First-principles data

| Formula | Space group | System | Method | Remark | Result |
|---|---|---|---|---|---|
| TiHf2NbO8 (titanium hafnium niobium oxide) | No. 1 | Hf_i^×, 36-atom cell | OFR2 | - | N(E) within ~0.4 eV of EF 0.255 states/eV per atom; spin polarisation of the electronic states near the Fermi level 24.70 %; net spin magnetic moment per cell 1.74 μ_B; maximum atom-resolved spin moment 0.560 μ_B |
| CaInO2Cl | No. 12 | (100) slab, 5.4 Å film | MACE-MPA-0+D3(BJ) (machine-learned potential) | - | specific surface energy 0.84 J/m^2 |
| intermetallic AgZn4 | No. 87 | - | SevenNet-0 (machine-learned potential) | - | frequency of the lowest Γ-point optical mode (negative values denote imaginary frequencies) 68.66 cm^-1 |
| intermetallic MoPd12Sn3 | No. 123 | Ga_Sn (site 1 of 2), 1 in 6 | PET-OMat-S (machine-learned potential) | - | energy of substitution 0.04 eV |
| intermetallic ZrRhAu | No. 107 | - | PET-OMAD-S (machine-learned potential) | without LO-TO splitting | maximum zone-center phonon frequency (no LO-TO splitting) 177 cm^-1 |
| cation-ordered rock salt Li3NbO4 | - | - | DFT (PBEsol) | - | theoretical largest spacing between adjacent energy levels near the Fermi level 3.954 eV; theoretical gap between the highest occupied and lowest unoccupied levels 3.954 eV |
| Ba2ScO4 (barium scandium oxide) | No. 139 | (100) slab, 6.2 Å film | DFT (r2SCAN) | - | N(E) within ~0.2 eV of EF 1.073 states/eV per atom |
| intermetallic Ti3CuZn2 | No. 123 | (110) slab, 3.9 Å film | hybrid DFT (HSE06) | - | N(E) within ~0.2 eV of EF 0.997 states/eV per atom |